Computed values

We ran RPBE ΔSCF on r²SCAN+rVV10 geometries on an S atom (in FS; bonded to F, and to Si and Co of the surface) of reacted SF4 (split into FS (on Co and Si) and 3 × F (on Si)) on Si-terminated bare CoSi₂(111) surface (outermost trilayer Si-Co-Si) (surface coverage 0.91 nm⁻²) (remark: its lab check passed, but had no case like this; other products may be lower) and found that its core-level S 2p3/2 binding energy (from the Fermi level, calibrated to one measured line) is 163.12 eV.
We ran RPBE//r²SCAN+rVV10 on the reaction 1/2 O2(g) → O(surface) on Cu(110) surface carrying 16.7 adsorbed oxygen atoms per nm², with no termination before adsorption (0.72 nm² surface cell) (remark: r2SCAN+rVV10 missed its lab check; a rebuilt layer, which a real surface needn't reach; r2SCAN+rVV10's magnetism here may be an artefact) and found that its mean reaction energy (from zero up to this coverage) is -1.00 eV and its mean reaction energy (from 11.2 per nm² up to this coverage) is -0.61 eV.